DFT results

Fe2InBr8 (Cm) | r2SCAN+U+rVV10 | m_e*[010] 10 m_e | conduction-band effective mass along c 12 m_e